Within ωB97X-D3(BJ), gaseous InBr3(CO) (name: tribromo(carbonyl)indium) is found to have a distance from the indium centre to a ligand bromine atom of 2.433 Å, a r(In-C) of 2.615 Å, a θ(Br–In–Br) of 119 °, a smallest angle between In–Br and In–C bonds at the same In atom of 94 ° and a ∠(Br–In–C)_max of 95 °.
Within ωB97X-D3(BJ), gaseous InBr3(C2H4)⁻ (doublet, anion of: tribromo(ethylene)indium) is found to have a distance from the indium centre to a ligand bromine atom of 2.528 Å, a minimum center–ligand bond length r(In–C) of 2.202 Å, a longest In(center)–C(ligand) distance of 2.999 Å, a θ_min(Br–In–Br) of 107 °, a largest Br–In–Br bond angle of 108 ° and a smallest Br-In-C2H4 angle of 102 degrees.